Simulation summary

With DD-PBE0 on HSE06 geometries, we obtain for Hg substituting for Ga (HgGa) in beta-gallia [#12] (charge +1, spin 1, on the Ga site with 6 O at a mean 2.00 Å, about Cs symmetry, nucleus: O with 2 Ga at 1.86 to 1.97 Å and 1 Hg at 2.15 Å, 2.15 Å from the atom with the most spin, mean of 2 alike) an isotropic ¹⁷O hyperfine coupling a of -23.3 MHz, an axial ¹⁷O hyperfine coupling b (A∥ = a + 2b) of -28.1 MHz, a quadrupole coupling eQVzz/h of ¹⁷O of 7.76 MHz and a net spin on the atom (in its Voronoi cell) of 0.333 electrons.
With HSE06, we obtain for the Al-Ta pair (AlZr–TaZr) in monoclinic zirconium oxide [#14] (charge -1, spin 1/2, about C1 symmetry, nucleus: O with 1 Al at 2.08 Å, 2 Zr at 2.15 to 2.46 Å and 1 Ta at 2.23 Å, 2.23 Å from the atom with the most spin) an isotropic ¹⁷O hyperfine coupling a of 0.19 MHz, an axial ¹⁷O hyperfine coupling b (A∥ = a + 2b) of -3.72 MHz, a quadrupole coupling eQVzz/h of ¹⁷O of 1.78 MHz, a field-gradient asymmetry η of 0.78, a net spin on the atom (in its Voronoi cell) of 0.032 electrons and a net p spin on the atom (in its PAW sphere) of 0.007 electrons.
With PBEsol on HSE06 geometries, we obtain for Mg on Al's site next to N on O's site in theta-Al2O3 [C2/m] (charge +1, spin 1/2, on the O site with 3 Al at a mean 1.83 Å and the Al site with 6 O at a mean 1.93 Å, about C1 symmetry, nucleus: O with 3 Al at 1.78 to 2.02 Å and 1 Mg at 2.02 Å, 3.08 Å from the atom with the most spin) an isotropic ¹⁷O hyperfine coupling a of -2.45 MHz, an axial ¹⁷O hyperfine coupling b (A∥ = a + 2b) of -2.39 MHz, a quadrupole coupling eQVzz/h of ¹⁷O of 2.31 MHz and a net spin on the atom (in its Voronoi cell) of 0.014 electrons.
Calculations on Sr on Hf's site next to Y on Hf's site in HfO2 [Pca21] (charge 0, spin 1/2, about C1 symmetry, nucleus: O with 2 Hf at 2.10 to 2.12 Å, 1 O at 2.33 Å and 1 Sr at 2.47 Å, with the most spin) with r²SCAN on HSE06 geometries (remark: a lower, rearranged state exists; the electron may be partly the host's own; in a test radical the isotropic part was over 25% off the all-electron value) yield an isotropic ¹⁷O hyperfine coupling a of -84.4 MHz and an axial ¹⁷O hyperfine coupling b (A∥ = a + 2b) of -98.5 MHz.
With HSE06, we obtain for the Si-Si pair (SiHf–SiHf) in hafnium zirconate [#7] (polar orthorhombic phase, Hf and Zr in alternate (001) planes, charge +1, spin 1/2, about C1 symmetry, nucleus: O with 1 Si at 1.81 Å and 2 Zr at 2.33 to 2.66 Å, with the most spin) (remark: a lower, rearranged state exists) an isotropic ¹⁷O hyperfine coupling a of -50.6 MHz, an axial ¹⁷O hyperfine coupling b (A∥ = a + 2b) of -114 MHz, a quadrupole coupling eQVzz/h of ¹⁷O of -10.4 MHz, a field-gradient asymmetry η of 0.60, a net spin on the atom (in its Voronoi cell) of 0.717 electrons and a net s spin on the atom (in its PAW sphere) of 0.012 electrons.
Calculations on vanadium substituting for Ti in anatase titania (charge 0, spin 1/2, about Cs symmetry, nucleus: O with 1 V at 1.87 Å and 2 Ti at 1.97 to 1.98 Å, 1.87 Å from the atom with the most spin) with DD-PBE0 on HSE06 geometries yield an isotropic ¹⁷O hyperfine coupling a of 3.36 MHz, an axial ¹⁷O hyperfine coupling b (A∥ = a + 2b) of -3.84 MHz, a quadrupole coupling eQVzz/h of ¹⁷O of 0.79 MHz and a net spin on the atom (in its Voronoi cell) of -0.004 electrons.
Calculations on Zn substituting for Ti (ZnTi) in antiferrodistortive strontium titanium oxide (charge -1, spin 1/2, about C1 symmetry, nucleus: O with 1 Ti at 1.83 Å, 1 Zn at 2.06 Å and 3 Sr at 2.60 to 2.81 Å, 3.04 Å from the atom with the most spin) with r²SCAN on HSE06 geometries (remark: this charge is never the stable one; some of the distortion may be the host's own; in a test radical the isotropic part was over 25% off the all-electron value) yield an isotropic ¹⁷O hyperfine coupling a of -6.08 MHz and an axial ¹⁷O hyperfine coupling b (A∥ = a + 2b) of -3.84 MHz.
Calculations on Al on Ge's site in α-quartz GeO2 [P3121] (charge +1, spin 1, about C2 symmetry, nucleus: O with 1 Al at 1.68 Å and 1 Ge at 1.72 Å, 2.72 Å from the atom with the most spin, mean of 2 alike) with PBEsol on HSE06 geometries yield an isotropic ¹⁷O hyperfine coupling a of -4.76 MHz, an axial ¹⁷O hyperfine coupling b (A∥ = a + 2b) of -7.93 MHz, a quadrupole coupling eQVzz/h of ¹⁷O of -4.67 MHz and a net spin on the atom (in its Voronoi cell) of 0.162 electrons.
With HSE06, we obtain for the Ca-Zr pair (CaY–ZrY) in cubic yttrium(III) oxide [#206] (charge +1, spin 1/2, on the Y site with 6 O at a mean 2.28 Å and the Y site with 6 O at a mean 2.28 Å, about C1 symmetry, nucleus: O with 4 Y at 2.25 to 2.34 Å, 2.85 Å from the atom with the most spin) an isotropic ¹⁷O hyperfine coupling a of -6.97 MHz, an axial ¹⁷O hyperfine coupling b (A∥ = a + 2b) of -10.0 MHz, a quadrupole coupling eQVzz/h of ¹⁷O of 0.88 MHz, a field-gradient asymmetry η of 0.88, a net spin on the atom (in its Voronoi cell) of 0.058 electrons and a net s spin on the atom (in its PAW sphere) of 0.001 electrons.
With PBEsol on HSE06 geometries, we obtain for Re on Si's site in alpha-quartz SiO2 [P3221] (charge +2, spin 1/2, about C2 symmetry, nucleus: O with 2 Si at 1.58 to 1.63 Å, 4.08 Å from the atom with the most spin, mean of 2 alike) an isotropic ¹⁷O hyperfine coupling a of -0.71 MHz, an axial ¹⁷O hyperfine coupling b (A∥ = a + 2b) of -0.88 MHz, a quadrupole coupling eQVzz/h of ¹⁷O of -5.29 MHz and a net spin on the atom (in its Voronoi cell) of 0.004 electrons.